Computed values

Within r2SCAN, MoAl5 (R32) is found to have a theoretical density of 4.22 g/cc, a crystal binding energy relative to isolated atoms of 4.19 eV per atom and a N(E_F) of 0.25 per eV per atom. Experimentally, MoAl5 (phase not stated) has a density of 3.981 g/cm³ (X-ray). TaO2(ClO2) (Cc) was studied in r²SCAN+rVV10, where its theoretical density equals 5.38 g/cc, its signed distance to the hull of all other phases (positive above) equals 228 meV/atom and its crystal binding energy relative to isolated atoms equals 5.16 eV per atom. Within r2SCAN, ordered Fe3Ge0.5Si0.5 (P-6m2) is found to have a theoretical density of 7.61 g/cc, a signed distance to the hull of all other phases (positive above) of 46 meV/atom, a crystal binding energy relative to isolated atoms of 4.66 eV per atom and a N(E_F) of 0.57 per eV per atom. Within rev-vdW-DF2, BaCu2P2 (I4/mmm) is found to have a theoretical density of 6.05 g/cc and a N(E_F) of 0.18 per eV per atom. Within r²SCAN+rVV10, Li4Zn7Sn3P10 (C2) is found to have a theoretical density of 4.22 g/cc, a signed distance to the hull of all other phases (positive above) of 24 meV/atom and a crystal binding energy relative to isolated atoms of 3.10 eV per atom. Ga2N4Sr3 (C2/c) was studied in r2SCAN, where its theoretical density equals 5.40 g/cc, its signed distance to the hull of all other phases (positive above) equals 12 meV/atom and its crystal binding energy relative to isolated atoms equals 4.14 eV per atom. As measured, Ga2N4Sr3 (orthorhombic) has a density of 5.204 g/cm³ (calculated from X-ray cell). K2O3Pb2 (I213) was studied in r²SCAN+rVV10, where its theoretical density equals 6.17 g/cc, its signed distance to the hull of all other phases (positive above) equals -56 meV/atom and its crystal binding energy relative to isolated atoms equals 3.82 eV per atom. Experimentally, K2O3Pb2 (I213) has a density of 5.98 g/cm³ (cubic). Within r2SCAN, alpha-Bi2O11Ti4 is found to have a theoretical density of 6.24 g/cc, a signed distance to the hull of all other phases (positive above) of -5 meV/atom and a crystal binding energy relative to isolated atoms of 5.96 eV per atom. Experimentally, it has a density of 6.1 g/cm³ (single crystal, pycnometric). Na6Te5 (R-3m) was studied in r2SCAN, where its theoretical density equals 3.56 g/cc, its signed distance to the hull of all other phases (positive above) equals 39 meV/atom and its crystal binding energy relative to isolated atoms equals 2.52 eV per atom. Within r2SCAN, BaMgO5Y2 (Immm) is found to have a theoretical density of 5.63 g/cc, a signed distance to the hull of all other phases (positive above) of 21 meV/atom and a crystal binding energy relative to isolated atoms of 6.34 eV per atom. Within r2SCAN, GaGeSn8 (I-4) is found to have a theoretical density of 7.05 g/cc, a signed distance to the hull of all other phases (positive above) of 164 meV/atom, a crystal binding energy relative to isolated atoms of 3.12 eV per atom and a N(E_F) of 0.43 per eV per atom. TlBiCl4 (P2/c) was studied in r²SCAN+rVV10, where its theoretical density equals 4.96 g/cc and its crystal binding energy relative to isolated atoms equals 2.92 eV per atom.